First-principles data

Q: What does vdW-DF2 give for the point defect Mg<sub>Ag</sub> in Ag<sub>3</sub>Al<sub>2</sub>Sr (#191) (1/18 substitution)?
A: The ΔE<sub>sub</sub> is 0.04 eV.

Task: estimate the DFT-PBEsol result for CuRb<sub>2</sub>S<sub>4</sub>V (010) (#70) (9.9 Å thick).
Answer: ionization energy 4.37 eV

Q: What does DFT-HSE06 give for CaGeMg (100) (#129) (13.1 Å thick)?
A: The theoretical smallest valence-to-conduction band gap at the same k-point is 0.475 eV.

Q: What does SevenNet-l3i5 (machine-learned potential) give for the point defect V<sub>Pt</sub><sup>0</sup> (site 2 of 6) in Ag<sub>2</sub>Pt<sub>3</sub> (#1) (supercell size: 30 atoms, chemical potential limit: Pt-rich)?
A: The E<sub>form</sub> is 1.01 eV.

Q: What does vdW-DF2 give for Fe<sub>7</sub>Mn (100) (#139) (5.9 Å thick) (remark: doubtful: it includes the strain energy of another functional's geometry)?
A: The surface energy γ is 2.25 J/m2.

Q: What does DFT-r2SCAN give for Ag<sub>4</sub>Ba<sub>3</sub>CaF<sub>4</sub>Se<sub>2</sub>Te<sub>2</sub> (#107)?
A: The atomic volume is 22.9 Å3/atom.

Q: What does DFT-HSE06 give for a slab model of the (001) surface of Pd<sub>8</sub>PtSn<sub>2</sub> (ca. 12 Å thick, in the ordered crystal's own setting, outermost Pd sites occupied by Cu) (remark: doubtful)?
A: The DOS within ~0.2 eV of E<sub>F</sub> is 0.422 states/eV per atom.

Q: What does HISS+SOC give for As<sub>4</sub>Ga<sub>4</sub>InN (010) (#8) (5.9 Å thick)?
A: The theoretical smallest valence-to-conduction band gap at the same k-point is 1.660 eV.